r²SCAN with HSE06 band edges gives a Nb_{Hf} center in MgHfN2 (space group I4_1/amd) (remark: further charges may be stable) a charge-state transition level (+1/0) referenced to the VBM of 1.78 eV and a charge-state transition level (+1/0) under the CBM of 0.00 eV.

r²SCAN with HSE06 band edges predicts that a V_{Zr} center in La2Zr2O7 (space group Fd-3m) has a charge-state transition level (+4/+3) referenced to the VBM of 0.94 eV, a charge-state transition level (+4/+3) under the CBM of 4.67 eV, a charge-state transition level (+3/+1) referenced to the VBM of 1.28 eV and a charge-state transition level (+3/+1) under the CBM of 4.33 eV.

HSE06 predicts that a F_{Se} center in Cu2HgSiSe3S (space group Cm) (2a site at (0.64, 0, 0.21)) (remark: further charges may be stable) has a charge-state transition level (+1/−1) referenced to the VBM of 0.98 eV and a charge-state transition level (+1/−1) under the CBM of 0.10 eV.

r²SCAN with HSE06 band edges predicts that vanadium incorporated on the Na sublattice in Na2BeB2O5 (space group C2/c) has a charge-state transition level (+3/+2) referenced to the VBM of 0.47 eV, a charge-state transition level (+3/+2) under the CBM of 6.29 eV, a charge-state transition level (+2/+1) referenced to the VBM of 2.54 eV, a charge-state transition level (+2/+1) under the CBM of 4.22 eV, a charge-state transition level (+1/0) referenced to the VBM of 5.92 eV and a charge-state transition level (+1/0) under the CBM of 0.84 eV.

HSE06 gives interstitial H in MgCdGe2As4 (space group I-4) a charge-state transition level (+1/−1) referenced to the VBM of 0.99 eV and a charge-state transition level (+1/−1) under the CBM of 0.12 eV.

HSE06 predicts that a V_{Si} center in Ag4CdSi2S7 (space group Cc) (4a site at (0.14, 0.19, 0.72)) has a charge-state transition level (+2/+1) referenced to the VBM of 0.02 eV.

HSE06 predicts that a Sn_{i} center in Sr2Sn (space group Pnma) has a charge-state transition level (+1/0) referenced to the VBM of 0.10 eV, a charge-state transition level (+1/0) under the CBM of 0.49 eV, a charge-state transition level (0/−1) referenced to the VBM of 0.48 eV, a charge-state transition level (0/−1) under the CBM of 0.11 eV, a charge-state transition level (−1/−2) referenced to the VBM of 0.51 eV and a charge-state transition level (−1/−2) under the CBM of 0.08 eV.

r²SCAN with HSE06 band edges predicts that C on O's site in MgTe2O5 (space group Pbcn) (site 4c at 0 0.44 0.25) (remark: further charges may be stable) has a charge-state transition level (+4/+2) referenced to the VBM of 0.36 eV.

DD-RSH-CAM gives Sb on Ge's site in Tl2GeSe3 (space group P-1) a charge-state transition level (+1/−1) referenced to the VBM of 0.80 eV and a charge-state transition level (+1/−1) under the CBM of 0.94 eV.

r²SCAN with HSE06 band edges predicts that Al on Ti's site in HfTiO4 (space group P-1) (remark: further charges may be stable) has a charge-state transition level (+1/−1) referenced to the VBM of 1.07 eV and a charge-state transition level (+1/−1) under the CBM of 3.85 eV.

r²SCAN with HSE06 band edges predicts that a Nb_{Al} center in monoclinic AlNbO4 has a charge-state transition level (+2/+1) referenced to the VBM of 3.51 eV, a charge-state transition level (+2/+1) under the CBM of 1.16 eV, a charge-state transition level (+1/0) referenced to the VBM of 3.81 eV, a charge-state transition level (+1/0) under the CBM of 0.87 eV, a charge-state transition level (0/−1) referenced to the VBM of 4.11 eV and a charge-state transition level (0/−1) under the CBM of 0.56 eV.

HSE06 gives O on Sb's site in half-Heusler ScPdSb (space group F-43m) (remark: further charges may be stable) a charge-state transition level (0/−1) referenced to the VBM of 0.02 eV and a charge-state transition level (0/−1) under the CBM of 0.45 eV.

DD-RSH-CAM gives a F_{Te} center in rocksalt PbTe (space group Fm-3m) a charge-state transition level (+1/−1) referenced to the VBM of 0.79 eV and a charge-state transition level (+1/−1) under the CBM of 0.14 eV.

DD-RSH-CAM predicts that a H_{i} center in CaGa2P2 (space group P6_3/mmc) has a charge-state transition level (+1/0) referenced to the VBM of 0.01 eV, a charge-state transition level (+1/0) under the CBM of 0.74 eV, a charge-state transition level (0/−1) referenced to the VBM of 0.01 eV and a charge-state transition level (0/−1) under the CBM of 0.74 eV.

r²SCAN with HSE06 band edges predicts that a Ti_{i} center in rutile TiO2 (remark: further charges may be stable) has a charge-state transition level (+4/+3) referenced to the VBM of 2.81 eV, a charge-state transition level (+4/+3) under the CBM of 0.57 eV and a charge-state transition level (+3/+2) under the CBM of 0.51 eV.

HSE06 predicts that a P_{Si} center in Cu2SiSeS2 (space group Imm2) has a charge-state transition level (+1/0) referenced to the VBM of 0.35 eV, a charge-state transition level (+1/0) under the CBM of 0.92 eV, a charge-state transition level (0/−1) referenced to the VBM of 0.79 eV and a charge-state transition level (0/−1) under the CBM of 0.47 eV.

HSE06 gives Ga vacancy in AgZn2GaO4 (space group I-42m) a charge-state transition level (0/−1) referenced to the VBM of 1.34 eV and a charge-state transition level (0/−1) under the CBM of 0.30 eV.

HSE06 predicts that a V_{Bi} center in antiperovskite Ca3BiN (space group Pm-3m) (remark: further charges may be stable) has a charge-state transition level (+2/+1) referenced to the VBM of 0.09 eV, a charge-state transition level (+2/+1) under the CBM of 0.96 eV, a charge-state transition level (+1/0) referenced to the VBM of 1.05 eV and a charge-state transition level (+1/0) under the CBM of 0.00 eV.

HSE06 predicts that a V_{Nb} center in Ba2GaNbO6 (space group Fm-3m) has a charge-state transition level (+3/+2) referenced to the VBM of 1.34 eV and a charge-state transition level (+3/+2) under the CBM of 3.47 eV.

DD-RSH-CAM predicts that a W_{Nb} center in tetragonal YNbO4 has a charge-state transition level (0/−1) referenced to the VBM of 5.33 eV and a charge-state transition level (0/−1) under the CBM of 1.30 eV.

r²SCAN with HSE06 band edges predicts that an O_{i} center in SrSeO3 (space group P2_1/m) has a charge-state transition level (+2/+1) referenced to the VBM of 0.69 eV.

r²SCAN+rVV10 with HSE06 band edges gives an O_{Br} center in β-ZrNBr a charge-state transition level (+1/0) referenced to the VBM of 0.08 eV.

HSE06 predicts that Sb on Sn's site in Cu2CdSnSe2S2 (space group Fmm2) has a charge-state transition level (+1/0) referenced to the VBM of 0.59 eV and a charge-state transition level (+1/0) under the CBM of 0.27 eV.

r²SCAN+rVV10 with HSE06 band edges predicts that an In_{i} center in In7AlAs8 (space group F-43m) (remark: further charges may be stable) has a charge-state transition level (+3/+2) referenced to the VBM of 0.47 eV, a charge-state transition level (+3/+2) under the CBM of 0.23 eV, a charge-state transition level (+2/+1) referenced to the VBM of 0.56 eV, a charge-state transition level (+2/+1) under the CBM of 0.13 eV, a charge-state transition level (+1/0) referenced to the VBM of 0.69 eV and a charge-state transition level (+1/0) under the CBM of 0.00 eV.